Au2AsPO8 in P-4 by r2SCAN → electron effective mass 6.44 mₑ
SrNiSO6 in P312 by HSE06 → electron effective mass 2.84 mₑ
Cu4I3Cl in P-43m, (001) plane strained biaxially by -1.5%, remaining dimensions unchanged by r2SCAN → electron effective mass 0.22 mₑ
BaZrSn2O7 in C2 by r2SCAN → electron effective mass 0.46 mₑ
BaCdTiSe4 in P2_1/m, (100) plane strained biaxially by +2%, remaining dimensions unchanged by PBEsol (remark: doubtful) → electron effective mass 1.52 mₑ
NaMgBiI6 in P312 by PBEsol (remark: doubtful) → electron effective mass 0.80 mₑ
Li2SiSe3 in Cc by AK13 (remark: doubtful) → electron effective mass 2.33 mₑ
GaAlPAs in P3m1, +1.5% biaxial strain in the (0001) plane by MS2 → electron effective mass 0.11 mₑ